Calculated properties

## MnCo2Al4 (R-3m)
DFT (r2SCAN) results
energy of formation: -0.41 eV/atom

## Cd2Mn3O8 (C2/m)
DFT (r2SCAN) results
energy of formation: -1.85 eV/atom

## V2ReC (P63/mmc)
DFT (r2SCAN) results
energy of formation: -0.40 eV/atom

## TiSe2 (Fd-3m)
r²SCAN+rVV10 results
energy of formation: -1.28 eV/atom

## BaCo2N2 (I4/mcm)
DFT (r2SCAN) results
energy of formation: -0.37 eV/atom

## Pr2AgAu (P21/m)
DFT (r2SCAN) results
energy of formation: -0.57 eV/atom

## CaGd2O4 (Fd-3m)
DFT (r2SCAN) results
energy of formation: -3.50 eV/atom

## Ca3Rh4Sn4 (I-43m)
DFT (r2SCAN) results
energy of formation: -0.69 eV/atom

## Gd4AsSe3 (R-3m)
DFT (r2SCAN) results
energy of formation: -1.99 eV/atom

## Ti6TlBi (Amm2)
DFT (r2SCAN) results
energy of formation: -0.11 eV/atom

## SrTa8O14 (Pbam)
DFT (r2SCAN) results
energy of formation: -2.83 eV/atom

## CoTi4Se8 (C2/m)
DFT (r2SCAN) results
energy of formation: -1.20 eV/atom

## BaZnOTe (P63mc)
DFT (r2SCAN) results
energy of formation: -1.84 eV/atom

## Li3AgS2 (Ibam)
r²SCAN+rVV10 results
energy of formation: -1.15 eV/atom

## ZrSe2S (P21/m)
r²SCAN+rVV10 results
energy of formation: -1.33 eV/atom

## MgZn3Se4 (P-43m)
DFT (r2SCAN) results
energy of formation: -0.99 eV/atom

## Ti3SnO8 (P2)
DFT-PBEsol results
energy of formation: -2.75 eV/atom

## NaInW2O8 (P2/c)
PBE0 results
energy of formation: -2.08 eV/atom

## MgHgTe2 (P-4m2)
hybrid DFT (HSE06) results
energy of formation: -0.65 eV/atom

## HgCdTe2 (R3m)
HSE06+D3 results
energy of formation: -0.33 eV/atom

## Y5CSe4 (R-3m)
rev-vdW-DF2 results
energy of formation: -1.61 eV/atom

## SrGeSe2 (Pmc21)
r²SCAN+rVV10 results
energy of formation: -1.29 eV/atom

## CaRh6Sn4 (P-6m2)
r²SCAN+rVV10 results
energy of formation: -0.53 eV/atom

## ScTaN2 (R-3m)
DFT (r2SCAN) results
energy of formation: -1.72 eV/atom

## K2MgSiTe4 (I-42m)
hybrid DFT (HSE06) results
energy of formation: -0.84 eV/atom

## Ca4GdSe5 (I4/m)
DFT (r2SCAN) results
energy of formation: -2.24 eV/atom

## Hf3Co4Zn (R-3m)
DFT (r2SCAN) results
energy of formation: -0.33 eV/atom

## HfTe4Cl6 (P-1)
rev-vdW-DF2 results
energy of formation: -1.08 eV/atom

## In4GeSe4 (Pa-3)
DFT (r2SCAN) results
energy of formation: -0.59 eV/atom

## Ti4GaSn (P-6m2)
DFT (r2SCAN) results
energy of formation: -0.40 eV/atom

## Ag2HgSiSe2S2 (C2)
r²SCAN+rVV10 results
energy of formation: -0.35 eV/atom

## L10 MnPt
DFT (r2SCAN) results
energy of formation: -0.76 eV/atom